## β-Si3N4(10-10) with 4.5 NH2 and 4.5 NH per nm², etch step (*N)3SiF + HF(g) → (*N)2SiF2 + *NH (HF breaking the Si-N back bond), 1.32 nm² cell
transition-state theory on RPBE//r²SCAN+rVV10 results
remark: r2SCAN+rVV10 missed its lab check on barriers; a higher saddle may lie on the way
log₁₀[r(1 Torr, 250 °C)/s⁻¹] for reaction from the gas phase (r per free site): -9.7
log₁₀[r(1 Torr, 600 °C)/s⁻¹] for reaction from the gas phase (r per free site): -4.8
common logarithm of the rate coefficient in s⁻¹ for crossing the barrier from the adsorbed state at 25 °C: -18.6
common logarithm of the rate coefficient in s⁻¹ for crossing the barrier from the adsorbed state at 250 °C: -5.3
common logarithm of the rate coefficient in s⁻¹ for crossing the barrier from the adsorbed state at 600 °C: 1.9

## H-terminated Ge(100)-(2×1) (one H per dimer atom), etch step (*Ge)2(*GeH)Ge• + CCl4(g) → (*Ge)2(*GeH)GeCl + CCl3(g) (the dangling bond taking Cl from CCl4), 1.28 nm² slab model
transition-state theory on RPBE//r²SCAN+rVV10 results
remark: r2SCAN+rVV10 missed its lab check on barriers; semilocal DFT tends to lower or remove radicals' barriers
log₁₀[r(1 Torr, 25 °C)/s⁻¹] for reaction from the gas phase (r per free site): -2.0
log₁₀[r(1 Torr, 250 °C)/s⁻¹] for reaction from the gas phase (r per free site): -0.2
log₁₀[r(1 Torr, 600 °C)/s⁻¹] for reaction from the gas phase (r per free site): 0.9

## otherwise H-terminated diamond (111) surface, reaction H(g) + CH3* → CH4(g) (abstraction by a radical) at a surface C atom, with an H-terminated C neighbour, 0.88 nm² supercell
transition-state theory on ωB97M-V//r²SCAN+rVV10 with a CCSD(T) cluster correction results
remark: r2SCAN+rVV10 missed its lab check on barriers
log10 of the gas-surface reaction rate in s⁻¹ per free site at a reactant gas pressure of 1 Torr and 700 °C: -1.6
log10 of the gas-surface reaction rate in s⁻¹ per free site at a reactant gas pressure of 1 Torr and 900 °C: -0.4
log10 of the gas-surface reaction rate in s⁻¹ per free site at a reactant gas pressure of 1 Torr and 1100 °C: 0.5

## H-terminated Si(100)-(2×1) with one H per dimer atom, reaction Si-H* + InCl3 → Si-InCl2* + HCl (ligand exchange on a hydrogen-ended surface), lateral cell size 1.18 nm²
transition-state theory on HSE06-D3(BJ)//r²SCAN+rVV10 with a ωB97M-V cluster correction results
remark: not checked against measurements; a higher saddle may lie on the way; other bonds change too
log10 of the pseudo-first-order rate constant (s⁻¹) for reaction of a free site with the gas at 1 Torr and 100 °C: -5.5
log10 of the pseudo-first-order rate constant (s⁻¹) for reaction of a free site with the gas at 1 Torr and 200 °C: -4.0
log10 of the pseudo-first-order rate constant (s⁻¹) for reaction of a free site with the gas at 1 Torr and 300 °C: -3.0
log10 of the pseudo-first-order rate constant (s⁻¹) for reaction of a free site with the gas at 1 Torr and 400 °C: -2.2
common logarithm of the rate coefficient in s⁻¹ for reaction from the adsorbed state at T = 100 °C: -4.3
common logarithm of the rate coefficient in s⁻¹ for reaction from the adsorbed state at T = 200 °C: -0.7

## amorphous Si₂N₂O surface with 1.7 NH₂/nm², 3.4 OH/nm² and 3.4 NH/nm², etch step (*NH)2(*O)Si(OH) + HCl(g) → (*NH)2SiCl(OH) + *OH (HCl breaking the Si-O back bond), central Si with r(Si–O) = 1.62, 1.66 Å and r(Si–N) = 1.70, 1.73 Å before reaction, scissile bond 1.66 Å, A_cell = 1.18 nm²
transition-state theory on HSE06-D3(BJ)//r²SCAN+rVV10 results
remark: r2SCAN+rVV10 missed its lab check on barriers; a higher saddle may lie on the way; its edge-sharing tetrahedra may be unusually reactive; one patch of a glass that a learned potential made; one site of one small amorphous model; the saddle covers only a later part of the step; the surface is metastable, as it has a lower form
log₁₀[r(1 Torr, 250 °C)/s⁻¹] for reaction from the gas phase (r per free site): -8.5
log₁₀[r(1 Torr, 600 °C)/s⁻¹] for reaction from the gas phase (r per free site): -4.0

## bare α-quartz SiO2(0001), closed by siloxane bridges, etch step (*O)2SiF2 + HF(g) → (*O)SiF3 + *OH (HF breaking the Si-O back bond; once the site has reacted with 2 HF), 1.44 nm² cell
transition-state theory on r²SCAN+rVV10 results
remark: this method missed its lab check on barriers
log₁₀[r(1 Torr, 25 °C)/s⁻¹] for reaction from the gas phase (r per free site): -6.4
log₁₀[r(1 Torr, 250 °C)/s⁻¹] for reaction from the gas phase (r per free site): -2.9
log₁₀[r(1 Torr, 600 °C)/s⁻¹] for reaction from the gas phase (r per free site): -1.0
common logarithm of the rate coefficient in s⁻¹ for crossing the barrier from the adsorbed state at 25 °C: -1.2
common logarithm of the rate coefficient in s⁻¹ for crossing the barrier from the adsorbed state at 250 °C: 3.8

## (110) face of GaP, otherwise bare, reaction AsH3(g) + CH3* → AsH2* + CH4(g) (exchange with a surface group; the molecule's H atom bonds to the surface group's C atom, and the rest of the molecule stays on the surface) at a surface Ga atom, a neighbouring P is H-terminated, 1.25 nm² supercell
transition-state theory on rev-vdW-DF2//r²SCAN+rVV10 results
remark: not checked against measurements
log10 of the pseudo-first-order rate constant (s⁻¹) for reaction of a free site with the gas at 1 Torr and 400 °C: -1.4
log10 of the pseudo-first-order rate constant (s⁻¹) for reaction of a free site with the gas at 1 Torr and 550 °C: -0.8
log10 of the pseudo-first-order rate constant (s⁻¹) for reaction of a free site with the gas at 1 Torr and 700 °C: -0.4
common logarithm of the rate coefficient in s⁻¹ for reaction from the adsorbed state at T = 400 °C: 4.6
common logarithm of the rate coefficient in s⁻¹ for reaction from the adsorbed state at T = 550 °C: 5.9
common logarithm of the rate coefficient in s⁻¹ for reaction from the adsorbed state at T = 700 °C: 6.8

## H-covered Si(001)-2×1, reaction GaCH3(g) + H* → GaH(CH3)* (insertion in a surface bond) at a surface Ge atom next to Ge, 2.36 nm² cell
transition-state theory on HSE06-D3(BJ)//r²SCAN+rVV10 results
remark: not checked against measurements
log10 of the pseudo-first-order rate constant (s⁻¹) for reaction of a free site with the gas at 1 Torr and 400 °C: 1.5
log10 of the pseudo-first-order rate constant (s⁻¹) for reaction of a free site with the gas at 1 Torr and 600 °C: 1.8
log10 of the pseudo-first-order rate constant (s⁻¹) for reaction of a free site with the gas at 1 Torr and 800 °C: 2.1
log10 of the pseudo-first-order rate constant (s⁻¹) for reaction of a free site with the gas at 1 Torr and 1000 °C: 2.3
common logarithm of the rate coefficient in s⁻¹ for reaction from the adsorbed state at T = 400 °C: 5.7
common logarithm of the rate coefficient in s⁻¹ for reaction from the adsorbed state at T = 600 °C: 7.1

## 3C-SiC(001)-2×1 with H on all other surface sites, reaction SiH2Cl2(g) → SiHCl2* + H* (dissociative adsorption) at the two atoms of one dimer (bare Si and bare Si), lateral cell area of 1.52 nm²
transition-state theory on rev-vdW-DF2//r²SCAN+rVV10 results
remark: r2SCAN+rVV10 missed its lab check on barriers; a barrierless path may exist
log10 of the gas-surface reaction rate in s⁻¹ per free site at a reactant gas pressure of 1 Torr and 1100 °C: 2.0
log10 of the gas-surface reaction rate in s⁻¹ per free site at a reactant gas pressure of 1 Torr and 1350 °C: 2.0
log10 of the gas-surface reaction rate in s⁻¹ per free site at a reactant gas pressure of 1 Torr and 1600 °C: 2.0
log10 of the rate coefficient in s⁻¹ for crossing the barrier out of the adsorbed state at 1100 °C: 11.5
log10 of the rate coefficient in s⁻¹ for crossing the barrier out of the adsorbed state at 1350 °C: 11.6

## clean GaAs (110), reaction AsH3(g) → AsH2* + H* (dissociative adsorption; AsH2 goes to the Ga atom and H to the Bi atom) at two bonded surface atoms (bare Ga and bare Bi), lateral cell area of 1.35 nm²
transition-state theory on HSE06-D3(BJ)//r²SCAN+rVV10 results
remark: r2SCAN+rVV10 missed its lab check on barriers
log10 of the gas-surface reaction rate in s⁻¹ per free site at a reactant gas pressure of 1 Torr and 400 °C: 0.3
log10 of the gas-surface reaction rate in s⁻¹ per free site at a reactant gas pressure of 1 Torr and 550 °C: 0.8
log10 of the gas-surface reaction rate in s⁻¹ per free site at a reactant gas pressure of 1 Torr and 700 °C: 1.1
log10 of the rate coefficient in s⁻¹ for crossing the barrier out of the adsorbed state at 400 °C: 4.9
log10 of the rate coefficient in s⁻¹ for crossing the barrier out of the adsorbed state at 550 °C: 6.4
log10 of the rate coefficient in s⁻¹ for crossing the barrier out of the adsorbed state at 700 °C: 7.4

## bare monoclinic WO3(001), etch step Cl2(g) → Cl (on 1 O) + Cl (on 1 W) (Cl2 breaking its Cl-Cl bond), 1.08 nm² cell
transition-state theory on HSE06-D3(BJ)//r²SCAN+rVV10 results
remark: not checked against measurements
log10 of the rate of passing over the activation barrier in s⁻¹ per available site, gas reactant at 1 Torr, 25 °C: -21.5
log10 of the rate of passing over the activation barrier in s⁻¹ per available site, gas reactant at 1 Torr, 250 °C: -11.6
log10 of the rate of passing over the activation barrier in s⁻¹ per available site, gas reactant at 1 Torr, 600 °C: -6.2
log10 of the unimolecular rate constant in s⁻¹ at 25 °C, adsorbed state to transition state: -19.0
log10 of the unimolecular rate constant in s⁻¹ at 250 °C, adsorbed state to transition state: -5.9
log10 of the unimolecular rate constant in s⁻¹ at 600 °C, adsorbed state to transition state: 1.0

## α-AlF₃(01-12), 5c site, ligand transfer F* + SiBr4 → Br* + SiFBr3, which hands Br to a top Al atom (originally bonded to 5 F), A = 1.92 nm² per surface cell
transition-state theory on r²SCAN+rVV10 results
remark: this method missed its lab check on barriers; the products lie above the transition state
log10 of the rate of passing over the activation barrier in s⁻¹ per available site, gas reactant at 1 Torr, 250 °C: 4.0
log10 of the rate of passing over the activation barrier in s⁻¹ per available site, gas reactant at 1 Torr, 350 °C: 3.4
log10 of the unimolecular rate constant in s⁻¹ at 150 °C, adsorbed state to transition state: 9.8
log10 of the unimolecular rate constant in s⁻¹ at 250 °C, adsorbed state to transition state: 10.4
log10 of the unimolecular rate constant in s⁻¹ at 350 °C, adsorbed state to transition state: 10.7

## hydroxylated β-Ga₂O₃(010) with 5.8 terminal and 5.8 bridging OH/nm², reaction O-ZnMe* + H2O → O-Zn(OH)* + CH4 (co-reactant's ligand exchange; following O-H* + ZnMe2 → O-ZnMe* + CH4; the grafted Zn is bonded to one O and two OH of the surface), lateral cell area of 1.37 nm²
transition-state theory on ωB97M-V//r²SCAN+rVV10 results
remark: r2SCAN+rVV10 missed its lab check on barriers
log10 of the gas-surface reaction rate in s⁻¹ per free site at a reactant gas pressure of 1 Torr and 100 °C: -4.3
log10 of the gas-surface reaction rate in s⁻¹ per free site at a reactant gas pressure of 1 Torr and 200 °C: -3.1
log10 of the gas-surface reaction rate in s⁻¹ per free site at a reactant gas pressure of 1 Torr and 300 °C: -2.4
log10 of the gas-surface reaction rate in s⁻¹ per free site at a reactant gas pressure of 1 Torr and 400 °C: -1.8
log10 of the rate coefficient in s⁻¹ for crossing the barrier out of the adsorbed state at 100 °C: -2.1
log10 of the rate coefficient in s⁻¹ for crossing the barrier out of the adsorbed state at 200 °C: 1.0

## clean AlSb (110), reaction AsH3(g) → AsH2* + H* (dissociative adsorption; AsH2 goes to the Al atom and H to the Sb atom) at two bonded surface atoms (bare Al and bare Sb), lateral cell area of 1.61 nm²
transition-state theory on r²SCAN+rVV10 results
remark: this method missed its lab check on barriers; a higher saddle may lie on the way
log10 of the gas-surface reaction rate in s⁻¹ per free site at a reactant gas pressure of 1 Torr and 400 °C: 1.1
log10 of the gas-surface reaction rate in s⁻¹ per free site at a reactant gas pressure of 1 Torr and 550 °C: 1.5
log10 of the gas-surface reaction rate in s⁻¹ per free site at a reactant gas pressure of 1 Torr and 700 °C: 1.7
log10 of the rate coefficient in s⁻¹ for crossing the barrier out of the adsorbed state at 400 °C: 5.8
log10 of the rate coefficient in s⁻¹ for crossing the barrier out of the adsorbed state at 550 °C: 7.0
log10 of the rate coefficient in s⁻¹ for crossing the barrier out of the adsorbed state at 700 °C: 7.9

## H-covered GaN(000-1), reaction Zn(C2H5)2(g) + H* → ZnC2H5* + C2H6(g) (exchange with a surface group; the molecule's C atom bonds to the surface group's H atom, and the rest of the molecule stays on the surface) at a surface N atom, H on three top atoms in four, 1.05 nm² cell
transition-state theory on HSE06-D3(BJ)//r²SCAN+rVV10 results
remark: not checked against measurements
log10 of the gas-surface reaction rate in s⁻¹ per free site at a reactant gas pressure of 1 Torr and 700 °C: 1.6
log10 of the gas-surface reaction rate in s⁻¹ per free site at a reactant gas pressure of 1 Torr and 900 °C: 1.5
log10 of the gas-surface reaction rate in s⁻¹ per free site at a reactant gas pressure of 1 Torr and 1100 °C: 1.4
log10 of the rate coefficient in s⁻¹ for crossing the barrier out of the adsorbed state at 700 °C: 6.8
log10 of the rate coefficient in s⁻¹ for crossing the barrier out of the adsorbed state at 900 °C: 7.8
log10 of the rate coefficient in s⁻¹ for crossing the barrier out of the adsorbed state at 1100 °C: 8.5

## H-terminated Ge(001)-(2×1), reaction Si3H8(g) + H* → Si2H5* + SiH4(g) (exchange with a surface group; the molecule's Si atom gives one of its own H atoms to the leaving group, and takes the surface's) at a surface Sn atom next to Ge, lateral cell area of 2.56 nm²
transition-state theory on ωB97M-V//r²SCAN+rVV10 with a CCSD(T) cluster correction results
remark: not checked against measurements; a lower path may exist
log10 of the gas-surface reaction rate in s⁻¹ per free site at a reactant gas pressure of 1 Torr and 300 °C: -10.1
log10 of the gas-surface reaction rate in s⁻¹ per free site at a reactant gas pressure of 1 Torr and 400 °C: -8.4
log10 of the gas-surface reaction rate in s⁻¹ per free site at a reactant gas pressure of 1 Torr and 500 °C: -7.1
log10 of the rate coefficient in s⁻¹ for crossing the barrier out of the adsorbed state at 300 °C: -3.0
log10 of the rate coefficient in s⁻¹ for crossing the barrier out of the adsorbed state at 400 °C: -0.6
log10 of the rate coefficient in s⁻¹ for crossing the barrier out of the adsorbed state at 500 °C: 1.2